First-principles data

At the r2SCAN level, monoclinic BaGe7N10 (Pc, #7) shows a field gradient Vzz (Ba) of -8.20 ×10²¹ V/m², a field gradient's asymmetry (Ba) of 0.27, a quadrupole coupling size (Ba) of 46.8 MHz and a highest NQR line (Ba) of 23.7 MHz.
At the r2SCAN+rVV10 level, monoclinic Cs3La2YSe6 (C2/m, #12) shows a field gradient Vzz (La) of 5.01 ×10²¹ V/m², a field gradient's asymmetry (La) of 0.03, a quadrupole coupling size (La) of 24.9 MHz, a highest NQR line (La) of 5.34 MHz, a field gradient Vzz (Y) of 1.22 ×10²¹ V/m² and a field gradient's asymmetry (Y) of 0.16.
At the r2SCAN+rVV10 level, Sr3TaAs4 (Pnma) shows a field gradient Vzz (Ta) of 12.7 ×10²¹ V/m², a field gradient's asymmetry (Ta) of 0.25, a quadrupole coupling size (Ta) of 975 MHz and a highest NQR line (Ta) of 208 MHz.
At the r2SCAN level, rhombohedral Ni3Ga2 (R-3m, #166) shows a field gradient Vzz (Ga) of 5.28 ×10²¹ V/m², a field gradient's asymmetry (Ga) of 0.00, a quadrupole coupling size (Ga) of 21.8 MHz and a highest NQR line (Ga) of 10.9 MHz.
According to r2SCAN, LaFeGa3 (Pm-3m) has a field gradient Vzz (Ga) of -13.2 ×10²¹ V/m², a field gradient's asymmetry (Ga) of 0.08, a quadrupole coupling size (Ga) of 54.4 MHz and a highest NQR line (Ga) of 27.3 MHz.
According to r2SCAN, rhombohedral RbKGa2H8 (R-3, #148) has a field gradient Vzz (Rb) of -1.07 ×10²¹ V/m², a field gradient's asymmetry (Rb) of 0.00, a quadrupole coupling size (Rb) of 3.44 MHz, a highest NQR line (Rb) of 1.72 MHz, a field gradient Vzz (K) of 0.50 ×10²¹ V/m² and a field gradient's asymmetry (K) of 0.00.
According to r2SCAN, rhombohedral Li8CeS6 (R-3, #148) has a field gradient Vzz (Ce) of -1.27 ×10²¹ V/m², a field gradient's asymmetry (Ce) of 0.00, a field gradient Vzz (S) of -0.82 ×10²¹ V/m², a field gradient's asymmetry (S) of 0.45, a quadrupole coupling size (S) of 1.37 MHz and a highest NQR line (S) of 0.709 MHz.
According to r2SCAN, tetragonal CaAu6Ge2 (P4/mmm, #123) has a field gradient Vzz (Ca) of -0.84 ×10²¹ V/m², a field gradient's asymmetry (Ca) of 0.00, a quadrupole coupling size (Ca) of 0.833 MHz, a highest NQR line (Ca) of 0.179 MHz, a field gradient Vzz (Ge) of 4.34 ×10²¹ V/m² and a field gradient's asymmetry (Ge) of 0.00.